Calculations on the (100) surface of HgGeTe (Imm2, #44) with r²SCAN+rVV10 yield a workfunction of 4.5 eV.

With r²SCAN+rVV10, we obtain for Ru2YSiC (Cmcm, #63) a density of 7.41 g cm⁻³, an energy relative to competing phases of -73 meV/atom, a crystal binding energy relative to isolated atoms of 6.75 eV per atom and a DOS at the Fermi level of 0.44 per eV per atom.

Calculations on the (010) surface of manganese molybdate (MnMoO4) (P-1, #2) with r²SCAN+U yield a specific surface energy of 0.3 J/m².

Calculations on interstitial Li in AgCu2AsS4 (I-42m) with r²SCAN, against HSE06's band edges yield a donor CTL below the CB minimum of 0.23 eV and a deepest defect level measured from the nearest band edge of 0.23 eV.